Computed values

saturated AlN(10-10) with one Al–NH2 bond per topmost Al and one N–H bond per topmost N, band of the antisymmetric C-H stretch of CH3 bonded to C (6 modes per cell) at the reacting site after the step N-H* + Hf(NEtMe)4 → N-Hf(NEtMe)3* + HNEtMe, cell area 0.9 nm² by r2SCAN+rVV10 (remark: noisy force constants; the product may have lower forms) => intensity-weighted band centre (harmonic) 3091 cm^-1, anharmonic frequency (Morse estimate) 2963 cm^-1, harmonic wavenumber with deuterium substituted for hydrogen 2288 cm^-1